Calculated properties

With SG4, we obtain for the (100) surface of InGa2As3 (space group C2) (12.3 Å film) (remark: doubtful: it includes the strain energy of another functional's geometry) a surface energy of 0.58 J/m². With PET-MAD-S 1.6 (machine-learned potential), we obtain for cubic Pd6Zn2B (111) (space group Fm-3m, No. 225) (9.1 Å film) a surface energy of 1.40 J/m². Calculations on the (110) surface of Ru2Ni2Cu (space group I4/mmm) (3.7 Å film) with DFT-PBEsol yield a surface energy of 2.76 J/m². Calculations on orthorhombic Ta3W2Mo (010) (space group Cmmm, No. 65) (13.6 Å film) with hybrid DFT (HSE06) (remark: doubtful: it includes the strain energy of another functional's geometry) yield a surface energy of 3.10 J/m². With DFT (r2SCAN), we obtain for the (010) surface of Ga4AlAs5 (space group Cm) (8.1 Å film) a surface energy of 0.74 J/m². Calculations on rhombohedral BaCu4P2 (10-11) (space group R-3m, No. 166) (3.4 Å film) with hybrid DFT (HSE06) (remark: doubtful: it includes the strain energy of another functional's geometry) yield a surface energy of 0.99 J/m². With PET-OMAD-S (machine-learned potential), we obtain for tetragonal CaRuSn (100) (space group P4/nmm, No. 129) (6.8 Å film) a surface energy of 1.19 J/m². With PET-OMAD-S (machine-learned potential), we obtain for the (110) surface of W2Mo (space group I4/mmm) (11.1 Å film) a surface energy of 3.34 J/m². With DFT (LDA), we obtain for a (100)-oriented surface of cherepanovite (RhAs) (14.1 Å film) (remark: doubtful: it includes the strain energy of another functional's geometry) a surface energy of 1.91 J/m². With DFT-PBEsol, we obtain for C1b MnRhSb (110) (6.4 Å film) a surface energy of 1.46 J/m². With DFT (LDA), we obtain for the (110) surface of MgPdAuZn (space group F-43m) (11.1 Å film) (remark: doubtful: it includes the strain energy of another functional's geometry) a surface energy of 1.24 J/m². Calculations on rhombohedral Hf2Te3 (10-10) (space group R-3, No. 148) (7.9 Å film) with PET-OMAD-S (machine-learned potential) yield a surface energy of 0.69 J/m². Calculations on the (110) surface of Ti4WCo3 (space group P4/mmm) (6.4 Å film) with DFT-PBEsol yield a surface energy of 2.38 J/m². With DFT (r2SCAN), we obtain for monoclinic Pt6Ni2Al (100) (space group C2/m, No. 12) (8.1 Å film) a surface energy of 2.17 J/m². Calculations on orthorhombic Cu2Al (001) (space group Cmcm, No. 63) (10.6 Å film) with DFT (r2SCAN) yield a surface energy of 1.29 J/m². Calculations on β-CsBiS2 (001) (7.2 Å film) with CHGNet 0.3.0+D3(BJ) (machine-learned potential) yield a surface energy of 0.32 J/m². With DFT-PBEsol, we obtain for monoclinic ScHfAu4 (010) (space group C2/m, No. 12) (7.0 Å film) a surface energy of 2.01 J/m². With SevenNet-l3i5 (machine-learned potential), we obtain for orthorhombic BaAu2SnS4 (010) (space group I222, No. 23) (7.7 Å film) a surface energy of 0.03 J/m². With mBEEF, we obtain for monoclinic Hg3Se2Te (010) (space group Cc, No. 9) (20.0 Å film) (remark: doubtful: it includes the strain energy of another functional's geometry) a surface energy of 0.12 J/m². With hybrid DFT (HSE06), we obtain for tetragonal Nb4Mo3Cr (110) (space group P4/mmm, No. 123) (4.5 Å film) (remark: doubtful: it includes the strain energy of another functional's geometry) a surface energy of 2.56 J/m². Calculations on tetragonal ZrMnPt2 (100) (space group I4/mmm, No. 139) (12.0 Å film) with PET-OMat-S (machine-learned potential) yield a surface energy of 1.68 J/m². Calculations on orthorhombic CdHg2S3 (100) (space group Cmc21, No. 36) (6.2 Å film) with PET-MAD-S 1.6 (machine-learned potential) yield a surface energy of 0.24 J/m². With SevenNet-0 (machine-learned potential), we obtain for tetragonal Ru2CoAl3 (100) (space group P4/nmm, No. 129) (6.2 Å film) a surface energy of 2.28 J/m². Calculations on the (11-20) surface of In3Te (space group R-3m) (4.1 Å film) with DFT-PBEsol yield a surface energy of 0.41 J/m². Calculations on tetragonal TiNb2Ge2 (100) (space group P4/mbm, No. 127) (6.7 Å film) with DFT-PBEsol yield a surface energy of 2.64 J/m². Calculations on tetragonal K2CdGeO4 (100) (space group I-4, No. 82) (5.9 Å film) with DFT (r2SCAN) yield a surface energy of 0.37 J/m². With PET-OMAD-S (machine-learned potential), we obtain for the (110) surface of Zr4AuIn3 (space group P4/mmm) (8.8 Å film) a surface energy of 1.39 J/m². Calculations on the (100) surface of In5P3Sb2 (space group C2) (14.5 Å film) with DFT (LDA) (remark: doubtful: it includes the strain energy of another functional's geometry) yield a surface energy of 0.85 J/m². Calculations on rhombohedral Co2ZnSn4 (10-11) (space group R-3m, No. 166) (7.2 Å film) with hybrid DFT (HSE06) (remark: doubtful: it includes the strain energy of another functional's geometry) yield a surface energy of 0.97 J/m². Calculations on the (010) surface of Ca2ZrSnS6 (space group P21/c) (10.5 Å film) with DFT (r2SCAN) (remark: doubtful: it includes the strain energy of another functional's geometry) yield a surface energy of 0.60 J/m². With PET-OMat-S (machine-learned potential), we obtain for orthorhombic LaGaSe2 (010) (space group Pmc21, No. 26) (11.6 Å film) a surface energy of 0.61 J/m². With optPBE-vdW, we obtain for cubic V4SbSe8 (001) (space group F-43m, No. 216) (15.3 Å film) (remark: doubtful: it includes the strain energy of another functional's geometry) a surface energy of 0.29 J/m².